1. monoclinic indium gallium zinc oxide [P2/m], oxygen divacancy, with its cations ordered, on the O site with 1 Ga + 3 In neighbours at a mean 2.15 Å and the O site with 1 Ga + 3 In neighbours at a mean 2.15 Å, net spin 1 μB at charge +3 and 0 μB at charge +2: hybrid DFT (HSE06) (remark: one charge is never the lowest (negative U)) (3+/2+) defect level above the top of the valence band 1.49 eV, (3+/2+) defect level below the bottom of the conduction band 1.53 eV